We ran BEEF-vdW on a neutral Se vacancy in Bi3Te2Se [P-3m1] (36-atom cell) and found that its calculated energy gap between occupied and unoccupied states is 0.086 eV. When Be substituting for Si in BaSi2 [P4332] (12.5% Be) is calculated with HSE12, the calculated energy gap between occupied and unoccupied states is 0.000 eV. When a neutral hydrogen interstitial in orthorhombic Al₂NP [#31] (calculated in a cell of 32 atoms) is calculated with PBEsol (remark: doubtful: the moment doesn't fit the electron count, so bands are partly filled on this k-mesh), the calculated energy gap between occupied and unoccupied states is 0.000 eV. When CdHgSeTe [P-4m2] is calculated with r2SCAN, the calculated energy gap between occupied and unoccupied states is 0.093 eV. When Cd3Hg4STe6 [P1] is calculated with LDA, the calculated energy gap between occupied and unoccupied states is 0.056 eV. We ran HSE06 on Bi substituting for Se in MgCdSe2 [P-4m2] (1 in 16) and found that its calculated energy gap between occupied and unoccupied states is 0.870 eV, its total spin magnetic moment of the cell is 1 μ_B and its largest on-site spin moment is 0.291 μ_B. When Fe substituting for Mn in CaMnF6 [Fm-3m] (1 in 4) is calculated with PBEsol, the calculated energy gap between occupied and unoccupied states is 0.000 eV. We ran BLYP+D3(BJ) on monoclinic MgCdHg₃Te₅ [#8] and found that its calculated energy gap between occupied and unoccupied states is 0.067 eV.